First-principles data

- β-Si3N4(0001) with 6.0 NH2 and 6.0 NH per nm², Si atom (in SiH3; bonded to 3 H, and to N of the surface) of the adsorbed product of the step N-H* + Si2H6 → N-SiH3* + SiH4, coverage 0.67 per nm²: r2SCAN on r2SCAN+rVV10 geometries (remark: the product may have lower forms) Si Bader charge (ground state) 2.75 e, final-state partial charge on Si from Bader analysis, including the charge of the core hole 2.10 e, adsorbate Bader electron gain in the core-hole state (overstates charge transfer) 0.37
- Si(100)-(2×1) with two Cl atoms per dimer, one at each end, surface Si atom (bonded to 3 Si, and to C of the adsorbate; 1.9 Å below the adsorbate-free surface's top heavy atom) beside reacted GaMe3 (split into C2H6ClGa (with Cl from the slab, with no bond to the surface) and CH3 (on Si)), θ = 0.85 nm⁻²: r2SCAN on r2SCAN+rVV10 geometries (remark: other products may be lower) Si Bader charge (ground state) 0.90 e, final-state partial charge on Si from Bader analysis, including the charge of the core hole -0.65 e
- amorphous SiO₂ after drying, with 1.4 free OH/nm² and exposed, strained Si centers, surface Si atom (bonded to 4 O, and to S of the adsorbate; 1.5 Å below the adsorbate-free surface's top heavy atom) beside intact adsorbed BuSH, θ = 0.69 nm⁻²: r2SCAN on r2SCAN+rVV10 geometries (remark: one small patch, and a learned potential made the glass; the surface is metastable, as it has a lower form) Si Bader charge (ground state) 3.16 e, final-state partial charge on Si from Bader analysis, including the charge of the core hole 3.05 e
- 4H-SiC, N_C–As_Si, polytype 4H, defect charge 0, positions: Si (4-fold C coordination, 1.88-1.89 Å) and C (4-fold Si coordination, 1.88-1.90 Å): r²SCAN mean Bader charge per atom for 2 Si atoms lying 2.2 Å from the defect center 2.81 e, q_Bader(Si) for one atom 2.3 Å from the defect center 2.81 e, mean Bader charge per atom for 3 C atoms lying 2.7 Å from the defect center -2.33 e, q_Bader(C) for one atom 2.9 Å from the defect center -2.70 e, mean Bader charge per atom for 2 Si atoms lying 3.3 Å from the defect center 2.73 e, mean Bader charge per atom for 2 C atoms lying 3.5 Å from the defect center -2.75 e
- bare (010) surface of NiSi (space group Pnma, b < a and b < c), surface Si atom (bonded to 4 Ni and Si, and to I of the adsorbate; 0.1 Å above the adsorbate-free surface's top heavy atom) beside reacted SiH2I2 (split into SiH2 (on Ni and Si), I (on Ni) and I (on Si)), θ = 0.89 nm⁻²: r2SCAN on r2SCAN+rVV10 geometries (remark: the thin slab distorts; the surface is metastable, as it has a lower form; other products may be lower) Si Bader charge (ground state) 0.64 e, final-state partial charge on Si from Bader analysis, including the charge of the core hole -0.24 e